Simulation summary

[diffusion Monte Carlo on cohesion (with LDA's fixed nodes)] Ca2ZrSi4O12 in P2_1/m, monoclinic: DMC atomization energy per atom = 6.61 eV/atom
[diffusion Monte Carlo on cohesion (with LDA's fixed nodes)] RbCaAs in P4/nmm: DMC atomization energy per atom = 2.85 eV/atom
[diffusion Monte Carlo on cohesion (with LDA's fixed nodes)] SrH2Cl4 in Fddd, orthorhombic: DMC atomization energy per atom = 3.14 eV/atom
[diffusion Monte Carlo on cohesion (with LDA's fixed nodes)] SiTeS in P2_1/c, monoclinic: DMC atomization energy per atom = 3.75 eV/atom
[diffusion Monte Carlo on cohesion (with LDA's fixed nodes)] Sr4SbAsO in I4mm, tetragonal: DMC atomization energy per atom = 3.90 eV/atom
[diffusion Monte Carlo on cohesion (with LDA's fixed nodes)] Al2CS in R-3m, rhombohedral: DMC atomization energy per atom = 5.17 eV/atom
[diffusion Monte Carlo on cohesion (with LDA's fixed nodes)] Ba3Sb2O6 in P-1, triclinic: DMC atomization energy per atom = 4.86 eV/atom
[diffusion Monte Carlo on cohesion (with LDA's fixed nodes)] MgSe2O5 in Pbcn, orthorhombic: DMC atomization energy per atom = 3.87 eV/atom
[diffusion Monte Carlo on cohesion (with LDA's fixed nodes)] CaSiO3-walstromite: DMC atomization energy per atom = 6.29 eV/atom
[diffusion Monte Carlo on cohesion (with LDA's fixed nodes)] rhombohedral Ca3SiO5 in R3m: DMC atomization energy per atom = 5.94 eV/atom
[diffusion Monte Carlo on cohesion (with LDA's fixed nodes)] CsSe4 in Pbcm: DMC atomization energy per atom = 2.672 eV/atom
[diffusion Monte Carlo on cohesion (with LDA's fixed nodes)] Li2Ca4Si4O13 in P-1: DMC atomization energy per atom = 6.07 eV/atom
[diffusion Monte Carlo on cohesion (with LDA's fixed nodes)] Sb2TeSe2 in R3m, rhombohedral: DMC atomization energy per atom = 2.81 eV/atom
[diffusion Monte Carlo on cohesion (with LDA's fixed nodes)] orthorhombic KMgCl3: DMC atomization energy per atom = 3.52 eV/atom
[diffusion Monte Carlo on cohesion (with LDA's fixed nodes)] SrAl2As2O7 in R-3, rhombohedral: DMC atomization energy per atom = 5.41 eV/atom
[diffusion Monte Carlo on cohesion (with LDA's fixed nodes)] α-CsSO2F in Pnma, orthorhombic: DMC atomization energy per atom = 3.88 eV/atom
[diffusion Monte Carlo on cohesion (with LDA's fixed nodes)] LiBaSb in P6_3/mmc, hexagonal: DMC atomization energy per atom = 3.20 eV/atom
[diffusion Monte Carlo on cohesion (with LDA's fixed nodes)] SiAsSe in C2/m, monoclinic: DMC atomization energy per atom = 3.63 eV/atom
[diffusion Monte Carlo on cohesion (with LDA's fixed nodes)] MgAl2S4 in Fd-3m, cubic: DMC atomization energy per atom = 4.30 eV/atom
[diffusion Monte Carlo on cohesion (with LDA's fixed nodes)] SrSc2F8 in I-42m, tetragonal: DMC atomization energy per atom = 5.77 eV/atom
[diffusion Monte Carlo on cohesion (with LDA's fixed nodes)] SiSe2 in P2_1/c, monoclinic: DMC atomization energy per atom = 3.768 eV/atom [measured: SiSe2 (phase not stated): cohesive energy 3.61 eV per atom (heats of formation)]
[diffusion Monte Carlo on cohesion (with LDA's fixed nodes)] SrAs2S4 in P1, triclinic: DMC atomization energy per atom = 3.50 eV/atom
[diffusion Monte Carlo on cohesion (with LDA's fixed nodes)] KF in Fm-3m, cubic: DMC atomization energy per atom = 3.82 eV/atom [measured: cohesive energy 3.77 eV per atom (enthalpy of atomisation)]
[diffusion Monte Carlo on cohesion (with LDA's fixed nodes)] Ba4AsBr5 in Immm, orthorhombic: DMC atomization energy per atom = 4.06 eV/atom
[diffusion Monte Carlo on cohesion (with LDA's fixed nodes)] Ba4Sr2Y3Sb3O18 in P1, triclinic: DMC atomization energy per atom = 5.745 eV/atom
[diffusion Monte Carlo on cohesion (with LDA's fixed nodes)] K2P2S6 in Immm, orthorhombic: DMC atomization energy per atom = 3.38 eV/atom
[diffusion Monte Carlo on cohesion (with LDA's fixed nodes)] C6H2N2TeBr2 in P2_1/c, monoclinic: DMC atomization energy per atom = 4.78 eV/atom
[diffusion Monte Carlo on cohesion (with LDA's fixed nodes)] BeAl2SiN4 in Pc, monoclinic: DMC atomization energy per atom = 5.84 eV/atom
[diffusion Monte Carlo on cohesion (with LDA's fixed nodes)] Ba2OTe in P4/nmm: DMC atomization energy per atom = 4.67 eV/atom
[diffusion Monte Carlo on cohesion (with LDA's fixed nodes)] TeO3 in R-3c, rhombohedral: DMC atomization energy per atom = 3.27 eV/atom
[diffusion Monte Carlo on cohesion (with LDA's fixed nodes)] BaSr2MgSi2O8 in P-3m1, trigonal: DMC atomization energy per atom = 6.042 eV/atom
[diffusion Monte Carlo on cohesion (with LDA's fixed nodes)] sapphire (Al2O3): DMC atomization energy per atom = 6.46 eV/atom [measured: cohesive energy 6.38 eV per atom (rhombohedral, atomization enthalpy at 298 K, thermochemical cycle)]